First-principles data

At the PBEsol level, a free-standing 2D crystal of TiZrP2Cl2 (+0.5% biaxial strain in its plane) (remark: doubtful) shows a work function Φ of 5.53 eV.
According to WC, a sheet of Re2S3Se (on the lattice of W2S3Se) (remark: doubtful) has a work function Φ of 4.70 eV.